Task: estimate the r2SCAN meta-GGA result for a Zn atom (bonded to 4 O; 2.48 Å from the defect) at interstitial H (charge -1; as a hydroxyl; nearest metals Zn at 2.5 Å, Zn at 2.5 Å, Zn at 2.5 Å, Zn at 2.6 Å and Zn at 3.1 Å) in amorphous In-Ga-Zn-O (In:Ga:Zn = 1:1:4) (remark: not checked against measurements; a learned potential made the glass; metals trap two of the electrons, and in HSE06 such forms are almost never as stable as charge +1; without the cell's charged background, about 0.2 eV higher per unit of positive charge; with the core hole its sign may differ).
Answer: initial-state Zn 1s binding-energy shift (relative to its element's mean in the defect-free film) -0.11 eV and initial-state Zn 1s binding-energy shift (relative to the same atom without the defect) 0.30 eV

Q: What does r2SCAN meta-GGA give for a Zn atom (bonded to 4 O; 2.57 Å from the defect) at interstitial H (charge +1; as a hydroxyl; nearest metals Ga at 2.3 Å, Zn at 2.6 Å, Zn at 2.8 Å, Ga at 3.3 Å and In at 3.5 Å) in amorphous InGaZnO4 of low density (5.24 g/cm³) (remark: not checked against measurements; a learned potential made the glass; without the cell's charged background, about 0.2 eV higher per unit of positive charge; with the core hole its sign may differ)?
A: The initial-state Zn 1s binding-energy shift (relative to its element's mean in the defect-free film) is -0.01 eV and the initial-state Zn 1s binding-energy shift (relative to the same atom without the defect) is 0.29 eV.

Q: What does r2SCAN meta-GGA give for a Zn atom (bonded to 4 O; to 5 O without the defect; 3.44 Å from the defect) at an O vacancy (charge +2; the missing O was bonded to 2 In and 1 Ga; nearest metals Ga at 2.4 Å, In at 2.6 Å, Ga at 3.2 Å, In at 3.3 Å and Zn at 3.4 Å) in amorphous In-Ga-Zn-O (In:Ga:Zn = 3:1:2) (remark: not checked against measurements; a learned potential made the glass; without the cell's charged background, about 0.2 eV higher per unit of positive charge; with the core hole its sign may differ)?
A: The initial-state Zn 1s binding-energy shift (relative to its element's mean in the defect-free film) is 0.33 eV and the initial-state Zn 1s binding-energy shift (relative to the same atom without the defect) is 0.30 eV.

Task: estimate the r2SCAN meta-GGA result for a Zn atom (bonded to 4 O; 2.52 Å from the defect) at interstitial H (charge +1; as a hydroxyl; nearest metals Zn at 2.4 Å, Zn at 2.5 Å, Zn at 2.5 Å, Zn at 2.6 Å and Zn at 2.6 Å) in a-Ga-Zn-O (cation ratio Ga:Zn = 1:5) (remark: not checked against measurements; a learned potential made the glass; without the cell's charged background, about 0.2 eV higher per unit of positive charge; with the core hole its sign may differ).
Answer: initial-state Zn 1s binding-energy shift (relative to its element's mean in the defect-free film) 0.15 eV and initial-state Zn 1s binding-energy shift (relative to the same atom without the defect) 0.31 eV

Task: estimate the r2SCAN meta-GGA result for a Zn atom (bonded to 4 O; 3.22 Å from the defect) at interstitial H (charge -1; as H on metal; nearest metals Zn at 1.6 Å, Ga at 2.6 Å, Ga at 2.7 Å, Ga at 3.1 Å and Ga at 3.1 Å) in amorphous In-Ga-Zn-O (In:Ga:Zn = 2:3:1) (remark: not checked against measurements; a learned potential made the glass; usually not the lowest form at this charge; without the cell's charged background, about 0.2 eV higher per unit of positive charge; with the core hole its sign may differ).
Answer: initial-state Zn 1s binding-energy shift (relative to its element's mean in the defect-free film) -0.08 eV and initial-state Zn 1s binding-energy shift (relative to the same atom without the defect) -0.47 eV

Task: estimate the r2SCAN meta-GGA result for a Zn atom (bonded to 4 O; 2.75 Å from the defect) at interstitial H (charge +1; as a hydroxyl; nearest metals Ga at 2.4 Å, Ga at 2.5 Å, Ga at 2.5 Å, Zn at 2.6 Å and Zn at 2.7 Å) in a-Ga-Zn-O (cation ratio Ga:Zn = 1:1) (remark: not checked against measurements; a learned potential made the glass; without the cell's charged background, about 0.2 eV higher per unit of positive charge; with the core hole its sign may differ).
Answer: initial-state Zn 1s binding-energy shift (relative to its element's mean in the defect-free film) -0.07 eV and initial-state Zn 1s binding-energy shift (relative to the same atom without the defect) 0.28 eV

Q: What does r2SCAN meta-GGA give for a Zn atom (with a share of the trapped electrons; neighbours O at 2.00, 2.01 and 2.04 Å; nearest metal Zn at 2.59 Å; 1.8 Å from the defect) at an O vacancy (charge 0; the missing O was bonded to 1 In and 3 Zn; nearest metals Zn at 1.4 Å, Zn at 1.8 Å, Zn at 1.9 Å, In at 2.3 Å and Zn at 3.0 Å) in a-In-Zn-O (cation ratio In:Zn = 1:1) (remark: not checked against measurements; a learned potential made the glass; with the core hole its sign may differ)?
A: The initial-state Zn 1s binding-energy shift (relative to its element's mean in the defect-free film) is 0.89 eV and the initial-state Zn 1s binding-energy shift (relative to the same atom without the defect) is 0.85 eV.

Task: estimate the r2SCAN meta-GGA result for a Zn atom (bonded to 4 O; 3.74 Å from the defect) at interstitial H (charge +1; as a hydroxyl; nearest metals Zn at 2.5 Å, Zn at 2.7 Å, Zn at 2.8 Å, Ga at 2.8 Å and Ga at 3.1 Å) in a-Ga-Zn-O (cation ratio Ga:Zn = 1:2) (remark: not checked against measurements; a learned potential made the glass; includes a lasting rearrangement of the glass; without the cell's charged background, about 0.2 eV higher per unit of positive charge; with the core hole its sign may differ).
Answer: initial-state Zn 1s binding-energy shift (relative to its element's mean in the defect-free film) -0.10 eV and initial-state Zn 1s binding-energy shift (relative to the same atom without the defect) 0.08 eV

Task: estimate the r2SCAN meta-GGA result for a Zn atom (bonded to 4 O; 2.74 Å from the defect) at an O vacancy holding one H (charge -1; as H on metal; the missing O was bonded to 2 In and 2 Zn; nearest metals Zn at 1.6 Å, In at 1.9 Å, Zn at 2.3 Å, In at 2.8 Å and Zn at 3.5 Å) in amorphous In-Ga-Zn-O (In:Ga:Zn = 1:1:2) (remark: not checked against measurements; a learned potential made the glass; metals trap two of the electrons, and in HSE06 such forms are almost never as stable as charge +1; without the cell's charged background, about 0.2 eV higher per unit of positive charge; with the core hole its sign may differ).
Answer: initial-state Zn 1s binding-energy shift (relative to its element's mean in the defect-free film) -0.05 eV and initial-state Zn 1s binding-energy shift (relative to the same atom without the defect) -0.10 eV

Q: What does r2SCAN meta-GGA give for a Zn atom (neighbours O at 1.93, 1.97 and 2.01 Å; H at 1.62 Å; nearest metal Zn at 3.00 Å; 1.62 Å from the defect) at interstitial H (charge -1; as H on metal; nearest metals Zn at 1.6 Å, In at 2.1 Å, Zn at 2.5 Å, Ga at 2.5 Å and Zn at 3.2 Å) in amorphous In-Ga-Zn-O (In:Ga:Zn = 2:1:2) (remark: not checked against measurements; a learned potential made the glass; usually not the lowest form at this charge; includes a lasting rearrangement of the glass; without the cell's charged background, about 0.2 eV higher per unit of positive charge; with the core hole its sign may differ)?
A: The initial-state Zn 1s binding-energy shift (relative to its element's mean in the defect-free film) is 0.19 eV and the initial-state Zn 1s binding-energy shift (relative to the same atom without the defect) is 0.25 eV.

Task: estimate the r2SCAN meta-GGA result for a Zn atom (bonded to 5 O; 3.47 Å from the defect) at interstitial H (charge -1; as H on metal; nearest metals Zn at 1.7 Å, Zn at 1.7 Å, Ga at 2.6 Å, Zn at 2.7 Å and Ga at 3.0 Å) in amorphous In-Ga-Zn-O (In:Ga:Zn = 1:3:6) (remark: not checked against measurements; a learned potential made the glass; usually not the lowest form at this charge; without the cell's charged background, about 0.2 eV higher per unit of positive charge; with the core hole its sign may differ).
Answer: initial-state Zn 1s binding-energy shift (relative to its element's mean in the defect-free film) -0.02 eV and initial-state Zn 1s binding-energy shift (relative to the same atom without the defect) 0.03 eV

Q: What does r2SCAN meta-GGA give for a Zn atom (bonded to 4 O; 3.21 Å from the defect) at an O vacancy (charge +2; the missing O was bonded to 4 Zn; nearest metals Zn at 2.4 Å, Zn at 2.5 Å, Zn at 2.5 Å, Zn at 2.6 Å and Zn at 2.8 Å) in amorphous In-Zn oxide (In:Zn = 1:3) (remark: not checked against measurements; a learned potential made the glass; without the cell's charged background, about 0.2 eV higher per unit of positive charge; with the core hole its sign may differ)?
A: The initial-state Zn 1s binding-energy shift (relative to its element's mean in the defect-free film) is 0.39 eV and the initial-state Zn 1s binding-energy shift (relative to the same atom without the defect) is 0.09 eV.

Q: What does r2SCAN meta-GGA give for a Zn atom (bonded to 4 O; 4.00 Å from the defect) at an O vacancy holding one H (charge -1; as H on metal; the missing O was bonded to 2 In and 2 Zn; nearest metals Zn at 1.5 Å, Zn at 2.1 Å, In at 2.5 Å, In at 2.5 Å and In at 2.9 Å) in amorphous In-Ga-Zn-O (In:Ga:Zn = 2:1:1) (remark: not checked against measurements; a learned potential made the glass; it may ionize in a larger cell; metals trap two of the electrons, and in HSE06 such forms are almost never as stable as charge +1; includes a lasting rearrangement of the glass; without the cell's charged background, about 0.2 eV higher per unit of positive charge; with the core hole its sign may differ)?
A: The initial-state Zn 1s binding-energy shift (relative to its element's mean in the defect-free film) is -0.16 eV and the initial-state Zn 1s binding-energy shift (relative to the same atom without the defect) is 0.10 eV.

Q: What does r2SCAN meta-GGA give for a Zn atom (bonded to 4 O; 3.21 Å from the defect) at an O vacancy (charge 0; the missing O was bonded to 1 In, 1 Ga and 2 Zn; nearest metals Ga at 1.7 Å, In at 1.9 Å, Zn at 2.0 Å, Zn at 2.6 Å and Ga at 2.8 Å) in amorphous In-Ga-Zn-O (In:Ga:Zn = 2:1:3) (remark: not checked against measurements; a learned potential made the glass; it may ionize in a larger cell; with the core hole its sign may differ)?
A: The initial-state Zn 1s binding-energy shift (relative to its element's mean in the defect-free film) is 0.01 eV and the initial-state Zn 1s binding-energy shift (relative to the same atom without the defect) is -0.19 eV.

Task: estimate the r2SCAN meta-GGA result for a Zn atom (with a share of the trapped electrons; neighbours O at 1.95, 2.03 and 2.06 Å; nearest metal In at 2.62 Å; 2.6 Å from the defect) at interstitial H (charge -1; as a hydroxyl; nearest metals Zn at 2.5 Å, Zn at 2.5 Å, Zn at 2.6 Å, Zn at 2.6 Å and In at 2.7 Å) in a-In-Zn-O (cation ratio In:Zn = 1:2) (remark: not checked against measurements; a learned potential made the glass; it may ionize in a larger cell; metals trap two of the electrons, and in HSE06 such forms are almost never as stable as charge +1; without the cell's charged background, about 0.2 eV higher per unit of positive charge; with the core hole its sign may differ).
Answer: initial-state Zn 1s binding-energy shift (relative to its element's mean in the defect-free film) 0.67 eV and initial-state Zn 1s binding-energy shift (relative to the same atom without the defect) 0.42 eV

Q: What does r2SCAN meta-GGA give for a Zn atom (neighbours O at 1.99, 2.00 and 2.04 Å; H at 1.66 Å; nearest metal Zn at 2.97 Å; 1.66 Å from the defect) at interstitial H (charge -1; as H on metal; nearest metals Zn at 1.7 Å, Zn at 1.7 Å, In at 2.7 Å, In at 3.0 Å and Zn at 3.0 Å) in a-In-Zn-O (cation ratio In:Zn = 1:5) (remark: not checked against measurements; a learned potential made the glass; usually not the lowest form at this charge; without the cell's charged background, about 0.2 eV higher per unit of positive charge; with the core hole its sign may differ)?
A: The initial-state Zn 1s binding-energy shift (relative to its element's mean in the defect-free film) is 0.53 eV and the initial-state Zn 1s binding-energy shift (relative to the same atom without the defect) is 0.35 eV.